Simulation summary

When Ti₆NbMoCu₄ (Pmmm) (2/2 SL) is calculated with r²SCAN (remark: doubtful: it relaxed to a cell whose proportions differ from the given one's by over 8%), the density of states within about 0.4 eV of the Fermi level is 0.892 states/eV per atom, the spin polarisation near the Fermi level is 5.89 % and the largest spin moment on one atom is 1.055 μB.

When ordered K₀.₅Na₀.₅NbO₃ (P4mm) (2/2 SL) is calculated with HSE06, the median energy of the optical transitions is 8.181 eV.

We ran PET-OMat-S (machine-learned potential) on Ti₃Au (P4/mmm) and found that its energy of formation is -0.26 eV per atom.

We ran BEEF-vdW on Hf₂Al₃ (Fdd2) and found that its volume is 18.2 Å³ per atom.

We ran PBEsol on Ta2CoAgCu4 (P21/m) (2 + 2 superlattice) and found that its density of states within about 0.4 eV of the Fermi level is 0.526 states/eV per atom.

When LiCuAl2Se2S2 (P-4) (2 + 2 superlattice) is calculated with r2SCAN+D4 (remark: doubtful: it includes the strain energy of another functional's geometry), the energy of formation is -1.13 eV per atom.

When MoAs₂ (C2/m) is calculated with r²SCAN, the energy of formation is -0.28 eV per atom.

We ran MACE-MPA-0 (machine-learned potential) on ordered AgAl₀.₅Ga₀.₅O₂ (P-3m1) (3/3 SL) and found that its energy of formation is -1.73 eV per atom.

When a two-dimensional crystal of NpO₂F₂ is calculated with HSE06, the largest spin moment on one atom is 1.121 μB.

We ran r²SCAN on ordered Hf₀.₅Zr₀.₅NiSiGe (Pm) (2/2 SL) and found that its energy of formation is -0.60 eV per atom.

We ran LAK on Zr₂PdAuGa₂ (P-6m2) (1/1 SL) and found that its energy of formation is -0.61 eV per atom.

When LaGaTeSe (Pm) (4 + 4 superlattice) is calculated with r²SCAN, the onset of strong absorption (10 per μm) is 1.900 eV, the reflectance at 589 nm is 42.57 %, the refractive index at 589 nm is 4.538, the extinction coefficient at 589 nm is 0.968, the refractive index at 193 nm is 1.234 and the extinction coefficient at 193 nm is 2.296.

When RuGe (Pm-3m) is calculated with RPA@r2SCAN, the energy of formation is -0.24 eV per atom.

When TaNbCrMoC₂ (P3m1) (1/1 SL) is calculated with LDA (remark: doubtful: it includes the strain energy of another functional's geometry), the energy of formation is -0.32 eV per atom.

When BaCu₃Si (P4/nmm) is calculated with HSE06, the density of states within about 0.4 eV of the Fermi level is 0.424 states/eV per atom.

We ran r²SCAN on RhPt2AlGa (Cmmm) (1 + 1 superlattice) and found that its volume is 14.6 Å³ per atom.

When MoSi2-type Au₂Al is calculated with HSE06, the bulk modulus is 145 GPa.

We ran HSE06 on RbAlP (C2/m) and found that its lattice constant a is 10.69 Å, its lattice constant b is 3.955 Å, its lattice constant c is 8.466 Å, its density is 3.054 g/cm³, its mean distance to the nearest neighbour is 2.693 Å and its β of the conventional cell is 119.4 °.

We ran r²SCAN on Nb₂Pd (I4/mcm) and found that its volume is 17.4 Å³ per atom.

When Nb2Co4AlGa (P4/mmm) (1 + 1 superlattice) is calculated with MS1, the density of states within about 0.4 eV of the Fermi level is 0.265 states/eV per atom, the spin polarisation near the Fermi level is 74.38 % and the largest spin moment on one atom is 1.162 μB.

We ran r²SCAN on In₃P₂As (I-4m2) and found that its mean electron mass is 0.05 electron masses.

We ran BLYP on Hf₂Ti₂In (Pmmn) (2/2 SL) (remark: doubtful: it includes the strain energy of another functional's geometry) and found that its energy of formation is 0.02 eV per atom.

When ordered AlSe₀.₅S₀.₅ (Cmmm) (1/1 SL) is calculated with r²SCAN, the hole mass (harmonic mean over directions) is 0.259 m_e.

When BaGa3Si (I4mm) is calculated with PBEsol, the density of states within about 0.4 eV of the Fermi level is 0.277 states/eV per atom.

We ran PBEsol on Cr₂TiTe₂Se₂ (Cm) (1/1 SL) and found that its energy of formation is -0.49 eV per atom.

We ran HSE06 on PbSe₂ (Pnnm) and found that its calculated band gap is 0.98 eV.

We ran LDA on Ti₁₀VCr (P-62m) (1/1 SL) and found that its calculated band gap is 0.00 eV.

When InAl₂NP₂ (P3m1) is calculated with HSE12s, the onset of strong absorption (10 per μm) is 3.207 eV, the reflectance at 589 nm is 23.61 %, the refractive index at 589 nm is 2.880, the extinction coefficient at 589 nm is 0.159, the refractive index at 193 nm is 2.429 and the extinction coefficient at 193 nm is 2.569.

When NbVRu3Ge2 (R3m) (1 + 1 superlattice) is calculated with TM, the density of states within about 0.4 eV of the Fermi level is 0.191 states/eV per atom.

We ran SevenNet-0 (machine-learned potential) on MnCoN₂ (P-4m2) (1/1 SL) and found that its volume is 9.7 Å³ per atom.

When a two-dimensional crystal of Po₂Bi₂S (180°-twisted bilayer, Po-on-Po stacking) is calculated with r2SCAN+D4, the ionization potential is 4.97 eV.

When Sr₂Pd₄ZnGe₃ (P-4m2) is calculated with PBEsol, the energy of formation is -0.70 eV per atom.